Simulation summary

nickel digermanide [Cmce]
functional: DFT (r2SCAN)
volume: 14.8 Å³/atom

Ba4Nd4Cd4OF [I-4]
functional: r2SCAN+rVV10
remark: 4f moments left out; the magnetic order is undecided
magnetic moment: 0.13 μB/atom